First-principles data

Within PBE0-D3(BJ)//ωB97X-D3(BJ), the gas-phase dissociative electron attachment e⁻ + Ti(NMe2)2(OH)2 → Ti(NMe2)(OH)2⁻ + NMe2 (remark: not checked against measurements; a ground state's spin is unsure) is found to have a thermochemical threshold E_th(0 K) of 3.01 eV.
the gas-phase ion-pair formation e⁻ + CrO2H2 → Cr(O)H2⁺ (rearranged) + O⁻ + e⁻ was studied in ωB97M-V//ωB97X-D3(BJ) (remark: not checked against measurements; unsure, as CCSD(T) disagrees; the double hybrid and the other functionals disagree), where its thermochemical threshold E_th(0 K) equals 10.97 eV.
Within ωB97M-V//ωB97X-D3(BJ), the gas-phase dissociative electron attachment e⁻ + NbO2(OH) → NbO2⁻ + OH (remark: not checked against measurements; spin-contaminated) is found to have a thermochemical threshold E_th(0 K) of 3.25 eV.
the gas-phase dissociative ionization e⁻ + Al(hfac) → Al⁺ + hfac + 2 e⁻ (hfac: hexafluoroacetylacetonato) was studied in B2GP-PLYP-D3(BJ)//ωB97X-D3(BJ) (remark: not checked against measurements), where its thermochemical threshold E_th(0 K) equals 11.30 eV.
the gas-phase ion-pair formation e⁻ + ClO2F → ClOF⁺ + O⁻ + e⁻ was studied in r2SCAN-D4//ωB97X-D3(BJ) (remark: not checked against measurements), where its thermochemical threshold E_th(0 K) equals 12.37 eV.
the gas-phase dissociative electron attachment e⁻ + GaCl3(NMe3) → GaCl2(NMe3)⁻ + Cl was studied in B2GP-PLYP-D3(BJ)//ωB97X-D3(BJ) (remark: not checked against measurements), where its thermochemical threshold E_th(0 K) equals 2.40 eV.
the gas-phase dissociative electron attachment e⁻ + PdCp(allyl) → PdCp + allyl⁻ was studied in PBE0-D3(BJ)//ωB97X-D3(BJ) (remark: not checked against measurements; a structure keeps a stray imaginary mode), where its thermochemical threshold E_th(0 K) equals 2.53 eV.
the gas-phase dissociative ionization e⁻ + SnCl2(NMe2)2 → SnCl2(NMe2)⁺ + NMe2 + 2 e⁻ was studied in r2SCAN-D4//ωB97X-D3(BJ) (remark: not checked against measurements), where its thermochemical threshold E_th(0 K) equals 9.87 eV.
the gas-phase dissociative ionization e⁻ + Si(iPr)F2 → SiF2 + iPr⁺ + 2 e⁻ was studied in B2GP-PLYP-D3(BJ)//ωB97X-D3(BJ) (remark: not checked against measurements), where its thermochemical threshold E_th(0 K) equals 8.82 eV.
Within ωB97M-V//ωB97X-D3(BJ), the gas-phase dissociative ionization e⁻ + Ir(acac)(CO) → Ir(acac)⁺ + CO + 2 e⁻ (acac: acetylacetonato) (remark: not checked against measurements; far from the other functionals) is found to have a thermochemical threshold E_th(0 K) of 9.64 eV.
the gas-phase ion-pair formation e⁻ + Zr(CH2SiMe3)Cl3 → Zr(CH2SiMe3)Cl2⁺ (rearranged) + Cl⁻ + e⁻ was studied in B2GP-PLYP-D3(BJ)//ωB97X-D3(BJ) (remark: not checked against measurements), where its thermochemical threshold E_th(0 K) equals 7.51 eV.
the gas-phase dissociative ionization e⁻ + AlCl2(OSiMe3) → AlCl(OSiMe3) + Cl⁺ + 2 e⁻ was studied in B2GP-PLYP-D3(BJ)//ωB97X-D3(BJ) (remark: not checked against measurements), where its thermochemical threshold E_th(0 K) equals 17.86 eV.
the gas-phase dissociative electron attachment e⁻ + TaCl3(NEtMe) → TaCl3⁻ + NEtMe was studied in B2GP-PLYP-D3(BJ)//ωB97X-D3(BJ) (remark: not checked against measurements; a ground state's spin is unsure), where its thermochemical threshold E_th(0 K) equals 2.75 eV.
the gas-phase dissociative electron attachment e⁻ + GaMe2(SiCl3) → GaMe(SiCl3)⁻ + CH3 was studied in ωB97M-V//ωB97X-D3(BJ) (remark: not checked against measurements), where its thermochemical threshold E_th(0 K) equals 0.82 eV.
Within B2GP-PLYP-D3(BJ)//ωB97X-D3(BJ), the gas-phase EI fragmentation MoHF + e⁻ → [MoH]⁺ + F + 2e⁻ (remark: not checked against measurements) is found to have a thermochemical threshold E_th(0 K) of 12.60 eV.
the gas-phase dissociative electron attachment e⁻ + RhCl2 → RhCl + Cl⁻ was studied in CCSD(T)//ωB97X-D3(BJ) (remark: not checked against measurements), where its thermochemical threshold E_th(0 K) equals -0.34 eV.
Within r2SCAN-D4//ωB97X-D3(BJ), the gas-phase dissociative ionization e⁻ + SnMe3I → SnMe2I + CH3⁺ + 2 e⁻ (remark: not checked against measurements) is found to have a thermochemical threshold E_th(0 K) of 12.74 eV.
the gas-phase DEA process e⁻ + Se(CF3) → Se + CF3⁻ was studied in r2SCAN-D4//ωB97X-D3(BJ) (remark: not checked against measurements), where its thermochemical threshold E_th(0 K) equals 1.08 eV.
the gas-phase dissociative ionization e⁻ + SnCl3(OCH2CF3) → SnCl2(OCH2CF3)⁺ (rearranged) + Cl + 2 e⁻ was studied in r2SCAN-D4//ωB97X-D3(BJ) (remark: not checked against measurements), where its thermochemical threshold E_th(0 K) equals 11.67 eV.
Within ωB97M-V//ωB97X-D3(BJ), the gas-phase dissociative ionization e⁻ + SnMe3(NHtBu) → SnMe2(NHtBu) + CH3⁺ + 2 e⁻ (remark: not checked against measurements) is found to have a thermochemical threshold E_th(0 K) of 12.62 eV.
H atom elimination from RuH2Cl2 upon gas-phase electron capture to leave the RuHCl2⁻ anion was studied in r2SCAN-D4//ωB97X-D3(BJ) (remark: not checked against measurements), where its thermochemical threshold E_th(0 K) equals 0.21 eV.
the gas-phase dissociative electron attachment e⁻ + Et2S → CH3CHSCH2CH3 + H⁻ (parent molecule: diethyl sulfide) was studied in r2SCAN-D4//ωB97X-D3(BJ) (remark: not checked against measurements), where its thermochemical threshold E_th(0 K) equals 2.97 eV.
Within PBE0-D3(BJ)//ωB97X-D3(BJ), the gas-phase ion-pair formation e⁻ + 1-C4F8 → CF3CFCFCF2⁺ + F⁻ + e⁻ (parent molecule: octafluoro-1-butene) (remark: not checked against measurements) is found to have a thermochemical threshold E_th(0 K) of 9.50 eV.
Within ωB97M-V//ωB97X-D3(BJ), the gas-phase dissociative ionization e⁻ + AlBr3(OMe2) → AlBr3 + Me2O⁺ + 2 e⁻ (remark: not checked against measurements) is found to have a thermochemical threshold E_th(0 K) of 11.09 eV.